Simulation summary

substitutional fluorine impurity (F_O) in an amorphous oxide of In and Zn in the atomic ratio 2:1, at the oxygen site with four indium nearest neighbours at 2.13, 2.17, 2.18 and 2.24 Å prior to defect formation
functional: r²SCAN
remark: a learned potential made the glass; not checked against measurements; one site in one model; in a larger cell the conduction band may take its electrons; includes a lasting rearrangement of the glass
(+1/−1) CTL below the CBM: -1.64 eV

a-InGaZnO4 (cooled at 270 K/ps) with interstitial O, peroxide when q = 0, with d(O–Zn) = 1.91, 1.98 Å for one O, d(O–Ga) = 1.91 Å and d(O–Zn) = 2.16 Å for the other
functional: DD-PBE0
remark: a learned potential made the glass; not checked against measurements, and a related check on crystals missed; one site in one model
(0/−2) CTL below the CBM: 1.47 eV
(0/−2) CTL above the VBM: 2.14 eV

oxygen vacancy (V_O) in amorphous indium zinc oxide with In:Zn = 1:3, simulation cell of 153 atoms, sample ID 1
functional: HISS
remark: a learned potential made the glass; not checked against measurements
+2/0 transition level depth below the conduction band edge, from the global-minimum site of each charge state: 0.13 eV

O vacancy in amorphous In–Ga–Zn–O with a cation ratio In:Ga:Zn of 5:1:6, simulation cell of 162 atoms, sample ID 7
functional: r²SCAN
remark: a learned potential made the glass; not checked against measurements; the RPA puts such levels lower in energy; corrected for the glass's own relaxation
+2/0 transition level depth below the conduction band edge, from the global-minimum site of each charge state: -0.60 eV

interstitial O in amorphous In-Ga-Zn-O with an In:Ga:Zn atomic ratio of 1:1:4, at a site where it rests at charge 0 as a peroxide ion, with O bonded to Zn at 2.02 Å, Zn at 2.06 Å, In at 2.62 Å, and O bonded to Zn at 2.03 Å, Zn at 2.05 Å, Zn at 2.10 Å
functional: r²SCAN
remark: a learned potential made the glass; not checked against measurements, and a related check on crystals missed; the RPA puts such levels lower in energy; one site in one model
(0/−2) CTL below the CBM: 0.56 eV

substitutional N at the O site in a-InGaZnO with In:Ga:Zn = 3:2:1, O site coordinated by one Ga (1.91 Å), two In (2.17, 2.21 Å) and one Zn (2.24 Å) in the pristine host
functional: HSE06
remark: a learned potential made the glass; not checked against measurements, and a related check on crystals missed; a single hole may be bound too weakly; one site in one model
(+1/0) CTL below the CBM: 1.03 eV
(0/−1) CTL below the CBM: 0.89 eV
(+1/0) CTL above the VBM: 1.35 eV
(0/−1) CTL above the VBM: 1.49 eV

peroxo species hosting self-trapped holes (charge state +2) in amorphous In-Ga-Zn-O (cation composition 10:1:1), residing within a few Å of an O atom with states at the top of the valence band, original first shell: 1 Zn at 1.91 Å, 2 In at 2.09 and 2.11 Å
functional: r²SCAN
remark: a learned potential made the glass; not checked against measurements, and a related check on crystals missed; a single hole may be bound too weakly; one site in one model; a lower form of another sort isn't counted
(+2/+1) CTL below the CBM: 0.88 eV
(+2/+1) CTL above the VBM: 0.11 eV

substitutional N at the O site in a-InGaZnO with In:Ga:Zn = 2:1:3, O site, d(O–Zn) = 1.98, 2.02 Å and d(O–In) = 2.07, 2.23 Å in the pristine structure
functional: r²SCAN
remark: a learned potential made the glass; not checked against measurements, and a related check on crystals missed; the RPA puts such levels lower in energy; one site in one model
(+1/−1) CTL below the CBM: 0.75 eV

hydrogen interstitial (H_i) in amorphous Ga-Zn oxide with Ga:Zn = 1:1, simulation cell of 162 atoms, sample ID 2
functional: HISS
remark: a learned potential made the glass; not checked against measurements; corrected for the glass's own relaxation
energy below the CB edge at which the formation energies of the most stable +1 site and the most stable -1 site cross (hydride only for charge -1): 0.34 eV
+1/-1 transition level depth below the conduction band edge, from the global-minimum site of each charge state: 0.34 eV

H-occupied O vacancy in amorphous In-Zn oxide with In:Zn = 1:1, 4 sites averaged, local shell In1Zn3
functional: HSE06
remark: a learned potential made the glass; not checked against measurements; the RPA puts such levels lower in energy; leaves out sites that trap nothing; some of its traps are shallow in r2SCAN, and may ionise in a larger cell
thermodynamic transition level ε(+1/-1) measured downwards from the CBM, after any downhill hop in each charge state: -1.19 eV

oxygen interstitial (O_i) in amorphous In-Ga oxide with In:Ga = 1:5, at a site where it relaxes in charge state 0 to a peroxide ion, with O–Ga bonds of 1.99 and 2.07 Å on one O and 1.88 and 2.34 Å on the other
functional: HSE06
remark: a learned potential made the glass; not checked against measurements, and a related check on crystals missed; a single hole may be bound too weakly; one site in one model; a lower form of another sort isn't counted
(0/−1) CTL below the CBM: 1.69 eV
(−1/−2) CTL below the CBM: 2.22 eV
(0/−1) CTL above the VBM: 1.46 eV
(−1/−2) CTL above the VBM: 0.93 eV

F on O's site in amorphous Ga-Zn oxide (Ga:Zn = 1:2), at an O site originally bonded to Zn at 1.95 Å, Zn at 1.97 Å, Zn at 2.00 Å, Zn at 2.02 Å
functional: HISS
remark: a learned potential made the glass; not checked against measurements; one site in one model; includes a lasting rearrangement of the glass
(+1/−1) CTL below the CBM: -0.51 eV